First-principles data

Within r²SCAN, Ge$_2$BiSbTe$_5$ (space group Cm, No. 8) (biaxial ε$_∥$ = +1%, (010) plane) (remark: doubtful: the gap is so narrow that the bands may be crossed or inverted) is found to have a calculated minimum direct band gap of 0.383 eV.

Within HSE06@PBE, CdZnTe$_2$ (space group R3m, No. 160) (biaxial ε$_∥$ = -2.4%, (0001) plane) is found to have a calculated minimum direct band gap of 1.337 eV.

Within GGA-PBE, HfZrO$_4$ (space group P2$_1$/m, No. 11) ([001]–[010] shear strain: +2.25%) is found to have a calculated minimum direct band gap of 4.274 eV.

Within RPBE, AlBN2 (space group P3m1) (+2.25% shear strain between [1-100] and [11-20]) is found to have a calculated minimum direct band gap of 4.957 eV.

Rb$_2$SnClI$_5$ (space group I4mm, No. 107) (at a pressure of 2 GPa) was studied in HSE06, where its calculated minimum direct band gap equals 0.691 eV.

A sheet of Pb2SSe was studied in revTPSS, where its calculated minimum direct band gap equals 1.493 eV.

Within HSE06@PBE, Al$_8$AsP$_3$Sb$_4$ (space group R3m, No. 160) (+1% [11-20] uniaxial strain) is found to have a calculated minimum direct band gap of 0.963 eV.

SnGeSi$_2$O$_8$ (space group Pm, No. 6) (biaxial ε$_∥$ = -0.75%, (001) plane) was studied in r²SCAN+D3(BJ)-ATM, where its calculated minimum direct band gap equals 3.370 eV.

ScInO$_3$ (space group C2/m, No. 12) was studied in GGA-PBEsol, where its calculated minimum direct band gap equals 2.728 eV.

Ba$_2$ZrPbO$_6$ (space group P4/mmm, No. 123) (biaxial ε$_∥$ = +0.5%, (110) plane) was studied in HSE06@PBE, where its calculated minimum direct band gap equals 3.035 eV.

Within GGA-PBE, RbCa$_2$AsSe (space group I-4m2, No. 119) is found to have a calculated minimum direct band gap of 0.811 eV.

Within HSE06@PBE, Ge$_3$Si (space group P-4m2, No. 115) (+1% [001] uniaxial strain) is found to have a calculated minimum direct band gap of 1.036 eV.

Within HSE06, GaAl$_2$Sb$_2$As (space group P3m1, No. 156) (biaxial ε$_∥$ = +2%, (10-10) plane) (remark: doubtful: the step to a band edge, which was taken from another method's bands, may not hold here) is found to have a calculated minimum direct band gap of 0.271 eV.

SrPbPI (space group Pmm2) was studied in HSE06, where its calculated minimum direct band gap equals 1.738 eV.

Within GLLB-SC, Si5GeN8 (space group Cc) (+2% biaxial strain in the (001) plane) is found to have a calculated minimum direct band gap of 6.027 eV.

CdZn$_5$S$_5$Se (space group P3m1, No. 156) (+1.6% biaxial strain in (10-10), no Poisson relaxation) was studied in GGA-PBE, where its calculated minimum direct band gap equals 1.050 eV.